[r²SCAN] Cd4Al6O12Se (space group I-43m): bulk modulus B = 108 GPa